Computed values

reaction Ni(Me-amd)* → Ni* + Me-amd* on Ni/Si-terminated NiSi(010) (axes b < a < c), Me-amd: N,N'-dimethylacetamidinate by rev-vdW-DF2 (remark: the barrier may be too low, as DFT didn't follow the whole path) -> stretched Ni-N bond length in the TS geometry (bond breaking) 3.67 Å, imaginary frequency of the transition state (magnitude, rigid slab) 34 cm^-1, net Bader charge on the adsorbate in the activated complex -1.08 e, ZPE correction to the forward barrier -0.03 eV